Calculated properties

According to hybrid DFT (HSE06), the H-decorated Cu_In defect in the near-interface region of a-Al2O3 on bixbyite In2O3(001) (3.7 Å from interface 1, on the bixbyite In2O3 side) (remark: one site in one model; shallow levels aren't counted) has an energetically favoured defect charge with the Fermi level at the VB edge of bixbyite-type In2O3 of 1 e and a ground-state defect charge q for εF at the conduction-band minimum of In2O3 (bixbyite) of 0.00 e.